First-principles data

DFT-HSE06 gives orthorhombic BaSr3O3 [No. 44] (ε_biax = +0.5% in the (001) plane) a calculated minimum direct energy gap of 0.631 eV.

DFT-PBEsol predicts that Ge3Bi6SbAs2 [C2/m] has a mean atomic volume of 26.8 Å^3/atom.